DFT results

PBEsol predicts that the band of the Si-H stretch of SiH3 bonded to C (the higher in wavenumber of 2 such; one mode per cell) at the reacting site after the step SiH4(g) → SiH3* + H* (at two bonded surface atoms (bare Si and bare C)) on 4H-SiC(11-20) surface with all other sites capped by H (1.1 nm² supercell) (remark: the product may have lower forms) has a mean bond length ⟨r⟩ of the stretching bonds of 1.489 Å.
r2SCAN-D4//ωB97X-D3(BJ) predicts that the gas-phase dissociative electron attachment e⁻ + nBuNH2 → nPr + CH2NH2⁻ (parent molecule: butylamine) (remark: not checked against measurements) has a thermochemical reaction threshold ΔE(0 K) of 3.78 eV.
PBEsol gives the open [11-2] step on the (111) surface of cobalt disilicide (structure: fluorite (C1), reconstruction: none, terrace termination: full Si-Co-Si layer, step height: one layer, vicinal surface: (132), terrace width: 7.5 Å, edge termination: third lowest in PBEsol energy at mid-range μ, least coordinated atom: Co (CN 4), Si deficiency relative to bulk and terraces: 1 per period) (remark: the same calculation in r2SCAN+rVV10 missed its lab check) a step-edge formation energy per repeat (Δμ at the centre of the window between the elemental limits) of 2203 meV, a step line energy at the midpoint of the chemical potential range bounded by the pure elements of 338.6 meV/Å, a step energy per repeat unit under Co-rich conditions (Δμ_Co = 0 relative to elemental Co) of 1766 meV and a step energy per repeat unit under Si-rich conditions (Δμ_Si = 0 relative to elemental Si) of 2641 meV.
r2SCAN predicts that a vacancy of C next to interstitial H in C (Fd-3m) (charge -1, C3v symmetry, atom: the defect's H, with 1 C as neighbours) has a largest principal self-force constant with all other atoms frozen of 32.6 eV/Å², a middle eigenvalue of the on-site force-constant matrix with all other atoms held fixed of 6.10 eV/Å², a minimum principal value of the onsite force-constant tensor Φii (all other atoms clamped) of 5.98 eV/Å² and a H − D isotopic difference in harmonic zero-point vibrational energy (ZPVE) of 98 meV.
HSE06 gives the (C_Si–As_Si) defect complex in low quartz (silicon dioxide) (charge 0, spin 1/2, about C1 symmetry, nucleus: O with 1 Si at 1.62 Å and 1 As at 1.81 Å, 1.81 Å from the atom with the most spin) (remark: this charge is never the stable one) a principal component of A(¹⁷O) with the smallest absolute value of -82.5 MHz, a principal component of A(¹⁷O) with the second-largest magnitude of -82.8 MHz, a ¹⁷O principal hyperfine coupling constant (largest in magnitude) of -188 MHz and a core-polarisation term of the isotropic ¹⁷O HFCC of 27.7 MHz.
rev-vdW-DF2 gives Ta(CH3)Cl2 on Si-terminated TaSi2(10-12) (remark: the surface itself rearranges) a net adsorbate charge (Bader partitioning of the electron density) of -0.17 e, an adsorbate-induced work function change, one adsorbate per 1.53 nm² of 0.07 eV and a highest adsorbate normal-mode frequency (harmonic approximation) of 3016 cm⁻¹.
RPBE//r2SCAN+rVV10 predicts that the etch reaction InF3(s) + HNMe2(g) → InF2(NMe2)(g) + HF(g) of InF3 (bulk) (R-3c) (remark: only r2SCAN+rVV10 has a lab check's verdict) has an overall reaction energy per removed atom of 2.39 eV.
HSE06//r2SCAN+rVV10 predicts that rearranged F-containing amorphous Al2O3 after adsorption of 3.6 HF/nm² (surface unit cell of 1.11 nm²) (remark: a rebuilt layer, which a real surface needn't reach; one patch of a glass that a learned potential made) has a vacuum level offset between the modified and unmodified surfaces (modified minus unmodified), referenced to the bulk-like region of the slab of -0.11 eV.
r2SCAN+rVV10 predicts that a free-standing (001) film of 8 cation layers cut from polar orthorhombic (Pca21) HfO2 (polar axis c, with 1 × (F⁻ added on the positive face and O replaced by F on the negative face) per 26 Å² cell) (remark: not checked against measurements) has a film-center polar displacement along the bulk polar direction divided by the bulk polar displacement of 109 %, a magnitude of the in-plane cation–anion polar displacement at the film center of 0.004 Å and a cation off-centering with respect to the anion sublattice in the middle of the film, toward the positive face of 0.314 Å.
r2SCAN on r2SCAN+rVV10 geometries predicts that a C atom (bonded to 3 H and Si; one of 6 alike) of gaseous bis(trimethylsilyl)tellurium (Te(SiMe3)2) (isolated molecular species) has a net Bader charge of the carbon atom in the ground state of -0.67 e, a net Bader charge of the core-ionized carbon atom, core-hole charge included of -1.37 e and an initial-state ΔBE(C 1s) range across like atoms (max − min) of 0.11 eV.
r2SCAN+rVV10 gives a 6-atom Ni cluster on bare GaN(10-10) (lowest form found, unreacted with the surface) (remark: this method missed its lab check; the program warned about an electronic state; the flat form isn't level) a reaction energy for cluster(N) → cluster(N−1) + isolated adatom, all adsorbed of 1.17 eV.
B3LYP-D4/C-PCM predicts that the intermediate in the aqueous cleavage of the In-O bond of In(OH)2(H2O)-OGa(OH)2(H2O) (a cluster model of an oxide of In, Ga, Zn or Sn, such as IGZO or ITO) by HF with H3O⁺ (3 further explicit waters, etchant at 1 mol/L, its parts already together, a path on which the metal first binds the new group; at this point: with the bond whole and a new group other than water on the metal) has an In–O(leaving group) distance of 2.156 Å, a new-bond length d(In–F) of 2.043 Å and an angle of the new bond relative to the bond to the leaving group of 173 °.
rev-vdW-DF2//r2SCAN+rVV10 predicts that the reaction OH* + aniline → NHPh* + H2O (surface group's replacement) on hydroxylated ZnO (wurtzite) (0001), 5.6 bridging OH/nm^2 (surface cell area 1.08 nm²) (remark: not checked against measurements; a more strongly bound state lies off this path; the polar slab has an unscreened field) has an E_ads before reaction (negative = bound) of -1.43 eV.
r2SCAN gives a Zn atom (bonded to 4 O; 3.97 Å from the defect) at interstitial H (charge +1; as a hydroxyl; nearest metals Zn at 2.3 Å, Zn at 2.5 Å, Zn at 2.5 Å, In at 2.6 Å and Ga at 2.7 Å) in amorphous In-Ga-Zn oxide (In:Ga:Zn = 1:1:4) (remark: not checked against measurements; a learned potential made the glass; without the cell's charged background, about 0.2 eV higher per unit of positive charge; with the core hole its sign may differ) a ΔEB(Zn 1s, initial state) with respect to the pristine-film Zn average of -0.04 eV and a Zn 1s BE shift (initial state only, same atom, defective minus pristine) of 0.05 eV.
optB88-vdW//rev-vdW-DF2 gives the reaction CH2CH* → C2H2* + H* on Rh(111) (remark: the same calculation in rev-vdW-DF2 missed its lab check) a forward activation barrier from the adsorbed reactant of 0.27 eV.
LAK + a wind-force scattering model predicts that the migration of a lattice Al atom into a neighboring V_Al site in TiAl2 (Cmmm) (Al(2b) → Al(2d) hop, 2.8 Å, fractional jump vector (0.5, 0, 0.5), a < b) (remark: the same calculation in r2SCAN missed its lab check; the scattering model may not suit this case; its sign is often wrong in transition metals) has an electron-wind coefficient K = Z*_wind ρ for current along the jump (negative for a push along the electron flow) of -117 μΩ cm.